Computed values

Sr3SnSe (strontium tin selenide) in Pm-3m by HSE06 => theoretical smallest direct gap 0.340 eV
elemental tin in P4_32_12 by PBEsol (remark: doubtful: the gap is so narrow that the bands may be crossed or inverted) => theoretical smallest direct gap 0.065 eV [experiment: Sn (α, Fd-3m): band gap = 0.0 eV (0 K)]
dimagnesium titanate in Imma, -2.4% biaxial strain in the (010) plane, other dimensions held by r2SCAN0 => theoretical smallest direct gap 6.231 eV
In5Ga3As8 in Pmm2, Pmm2 order with 54% unlike pairs by HSE06 => theoretical smallest direct gap 0.546 eV